Simulation summary

Compound  Symmetry  System  Functional  Remark  ΔH_f [eV/atom]
TiCuFeAl  No. 216  -  DFT-r2SCAN  -  -0.22
ZrS  No. 194  -  DFT-PBEsol  -  -1.74
Pd4Ag2Au  No. 71  -  DFT-r2SCAN  -  -0.07
Pt3Nb2S8  No. 164  -  r²SCAN+rVV10  -  -0.73
ZnTiO3  No. 148  R-3 ordered phase, 38% dissimilar pairs  LAK  doubtful: it includes the strain energy of another functional's geometry  -2.72
CsTlRuBr6  No. 131  -  DFT-PBEsol  -  -0.91
Fe6SnSi  No. 123  -  DFT-r2SCAN  doubtful: it includes the strain energy of another functional's geometry  -0.01
CuNi7Sn8  No. 164  -  DFT-r2SCAN  -  -0.18